[BEEF-vdW on rescaled rev-vdW-DF2 geometries] subsurface interstitial O under the Sc-terminated ScSi(010) surface, axes c < a < b, the most weakly bound atom of an adsorbed layer of 5.2 O atoms/nm² (3 per cell), with the others left on the surface, most stable site 2.15 to 4.3 Å deep (remark: the same calculation in rev-vdW-DF2 missed its lab check on pure metals; metastable, as a structure with a displaced host atom lies lower): energy relative to O on the surface = 0.61 eV